With RPBE, we obtain for S substituting for Sc at the Σ5 (310)[001] symmetric tilt grain boundary in L12 Al3Sc (0.95 solute atoms per nm²) (remark: not checked against measurements) a segregation energy from the same sort of site in bulk Al3Sc (negative if bound) at the most stable site of -1.52 eV.